Computed values

HCOO(ads) on Ir(111) with an initial EtCp coverage of 1.2 per nm², 1.61 nm² cell by rev-vdW-DF2 => total net Bader charge summed over the adsorbate atoms -0.55 e, work function shift upon adsorption -0.13 eV, upper end of the adsorbate's harmonic vibrational spectrum 2937 cm^-1
CH2OH adsorbed on the Ru(10-15) surface precovered with 8.9 × 10^14 CO/cm², 1.35 nm² cell by rev-vdW-DF2 (remark: the search may have missed a lower arrangement of the layer) => total net Bader charge summed over the adsorbate atoms -0.12 e, work function shift upon adsorption -0.33 eV, upper end of the adsorbate's harmonic vibrational spectrum 3463 cm^-1
Mo(acac)2(ads) on Mo(111), acac: acetylacetonate by rev-vdW-DF2 => total net Bader charge summed over the adsorbate atoms -2.19 e, work function change upon adsorption at one adsorbate per 1.55 nm² -0.31 eV, upper end of the adsorbate's harmonic vibrational spectrum 3005 cm^-1
CH4 adsorbed on the Rh(211) surface precovered with 7.5 × 10^14 CH3/cm², 1.07 nm² cell by rev-vdW-DF2 => total net Bader charge summed over the adsorbate atoms -0.01 e, work function shift upon adsorption -0.01 eV, upper end of the adsorbate's harmonic vibrational spectrum 3058 cm^-1
Ru(EtCp)2 adsorbed on amorphous HfO2 with 6.7 F per nm², coverage 0.84 per nm², intact by r²SCAN+rVV10 (remark: one small patch, and a learned potential made the glass; the surface is metastable, as it has a lower form) => q_ads (Bader, net) 0.07 e, E_vac(after adsorption) − E_vac(before adsorption) -0.71 eV
SiH(NMe2)3 adsorbed on bare GaN(10-10), coverage 1.01 per nm², intact by r²SCAN+rVV10 (remark: at best metastable, as a reacted form is lower in r2SCAN+rVV10) => q_ads (Bader, net) 0.15 e, E_vac(after adsorption) − E_vac(before adsorption) -2.15 eV
SiCHCH2 on the θ-CuAl2(101) surface terminated by Al and Cu by rev-vdW-DF2 => total net Bader charge summed over the adsorbate atoms -2.20 e, work function change upon adsorption at one adsorbate per 1.41 nm² -0.22 eV, upper end of the adsorbate's harmonic vibrational spectrum 2927 cm^-1
MoCl5 on the Si-terminated tetragonal MoSi2(112) surface at an initial I coverage of 5.6 atoms/nm², 1.24 nm² cell by rev-vdW-DF2 (remark: the surface itself rearranges; the layer rearranges into a higher form than its reference, and a lower one may exist; the search may have missed a lower arrangement of the layer) => total net Bader charge summed over the adsorbate atoms -0.88 e, work function shift upon adsorption 0.52 eV, upper end of the adsorbate's harmonic vibrational spectrum 367 cm^-1